First-principles data

Formula; Theory; Calculated band gap [eV]; experiment
chalcopyrite zinc silicon arsenide; DD-RSH-CAM with spin-orbit coupling; 1.70; band gap = 1.7 eV (chalcopyrite, 298 K)